Calculated properties

formula; symmetry; case; observed; theory; remark; result
lanthanum vanadium trioxide (LaVO₃); Pnma; -; -; r²SCAN; -; "density 6.56 g/cc; E_coh 6.71 eV per atom"
SrFe₂O₆; P-31m; -; -; r²SCAN; -; theoretical band-gap energy 1.6 eV
AgMg2GaS4; Pmn21; (100) surface; -; r²SCAN; -; surface formation energy 0.6 J m-2
La₂₇Ir₁₇Au; P1; -; -; r²SCAN; the magnetic order is undecided; total magnetic moment per atom 0.0 Bohr magnetons per atom
Mg3Pd3Zn2; R3m; -; -; r²SCAN; -; total magnetic moment per atom 0.0 Bohr magnetons per atom
Pt₂Ge₅; C2/c; (100) surface plane; -; r²SCAN; -; surface formation energy 0.4 J m-2
zincblende aluminium nitride; -; -; AlN (P63mc): shear modulus = 131 GPa, Young's modulus = 300 GPa (ceramic, 95% purity, zero open porosity); r²SCAN+rVV10; -; "shear elastic modulus 132 GPa; tensile modulus 327 GPa"
Cu₂ZnSiTe₂S₂; Fmm2; -; -; r²SCAN; -; "electron DOS mass 0.33 m0; hole density-of-states effective mass 0.88 m0; smallest splitting between the lowest and next conduction bands near the conduction band minimum 1.57 eV; minimum directional electron effective mass 0.22 m0; largest principal value of the conduction-band effective mass tensor 0.51 m0; energy separation between the CBM and the opposite-spin conduction band edge 0.00 eV"
Ga16BiAs11P4; I-42m; -; -; HSE06 with spin-orbit coupling; -; "HSE06 band gap including spin-orbit coupling 1.17 eV; valence-band-edge spin splitting calculated with HSE06 0.000 meV; linear-in-k spin-splitting parameter of the valence band edge from HSE06 0.05 eV Å; HSE06 Rashba fraction of the VBM spin texture 0.00 %; single-axis spin fraction at the valence band edge in HSE06 50 %; overall single-axis fraction of the VBM spin texture (HSE06) 50 %"
Mn₁₃Fe₂; P-1; -; -; r²SCAN; -; minimum site-exchange energy of two unlike atoms 0.15 eV
Ca₄Cu₃Zn₂P₅; P6₃/mmc; -; -; r²SCAN+rVV10; -; "elongation of the Wulff shape 1; degree of flatness of the equilibrium particle shape 1.74; mean surface energy of the equilibrium morphology 1.116 J m-2; formation energy of a 5-nanometer particle -0.769 eV per atom"
Zr₆Pb₂O; P4/mnc; (110) surface plane; -; r²SCAN; -; surface formation energy 1.5 J m-2
ordered ZnSe₀.₂S₀.₈; I-4; -; -; r²SCAN+rVV10; -; E_form -0.9 eV per atom
Zr7N8; P-1; (1-11) surface; -; GGA-PBEsol; -; surface formation energy 1.7 J m-2
BaIr₂In₉; P6/mmm; -; -; r²SCAN+rVV10; -; "elongation of the Wulff shape 1; degree of flatness of the equilibrium particle shape 1.06; percentage of total facet area from the dominant form in the equilibrium morphology 41 %; mean surface energy of the equilibrium morphology 0.95 J m-2; formation energy of a 5-nanometer particle -0.208 eV per atom; degree of sphericity of the equilibrium crystal habit 0.97"
LaCu3; Cmcm; (010) surface, slab: large; -; RPBE; -; RPBE-calculated sulfur adsorption energy ΔE_S* -2.448 eV